A 2D sheet of Sn$_3$GeS$_4$Se$_4$ was studied in PBE (remark: doubtful: the cell and its end members may not have kept one structure), where its alloy formation energy referenced to the corresponding SnSSe and GeSSe sheets equals 13.15 meV/atom.

Within RPBE+D3, a sheet of SnGe3S4Se4 (remark: doubtful: the cell and its end members may not have kept one structure) is found to have an alloy formation energy referenced to the corresponding SnSSe and GeSSe sheets of 15.01 meV/atom.